When a layer of atomic H on the Al-terminated γ-TiAl(110) surface (indices of the four-atom cell, 10.2 H atoms/nm²) is calculated with rev-vdW-DF2 (remark: this method missed its lab check on pure metals), the mean E_ads per H vs. ½ H₂(g), negative = exothermic is -0.40 eV.